Simulation summary

NiPt3O6 (space group Cmmm, No. 65)
functional: r2SCAN
max. atomic moment: 1.66 μ_B
saturation magnetization: 0.00 T
energy advantage of parallel spin alignment over the best alternative arrangement: -8 meV per magnetic atom